Simulation summary

Crystal & Symmetry & Functional & Heat of formation [eV/atom] & experimental value \\
\hline
spinel CdAl2S4 & Fd-3m & r²SCAN & -1.1 & - \\
orthorhombic lanthanum neodymium telluride LaNdTe3 & Pnma & r2SCAN+rVV10 & -1.8 & - \\
monoclinic strontium arsenide SrAs2 & P21/m & r2SCAN+rVV10 & -0.9 & - \\
kesterite Cu2CdSnSe4 & I-4 & r2SCAN+rVV10 & -0.4 & - \\
orthorhombic copper zinc palladium oxide CuZnPdO4 & Imma & r²SCAN & -0.8 & - \\
tetragonal intermetallic CaCdBi2 & P4/nmm & r2SCAN+rVV10 & -0.5 & - \\
tetradymite (Bi14Te13S8) & - & r2SCAN+D4 & -0.3 & - \\
Cu5Sn2S7 & C2 & r²SCAN & -0.4 & - \\
orthorhombic TiP2S6 & Fdd2 & r2SCAN+rVV10 & -0.7 & - \\
orthorhombic CsBS2 & Immm & r²SCAN & -1.0 & - \\
tetragonal titanium silicide Ti5Si3 & I4/mcm & r²SCAN & -0.8 & Ti5Si3 (hexagonal, P63/mcm): formation enthalpy -579.5 kJ/mol (298 K) \\
orthorhombic barium indium antimonide Ba5In2Sb6 & Pbam & r2SCAN+rVV10 & -1.1 & - \\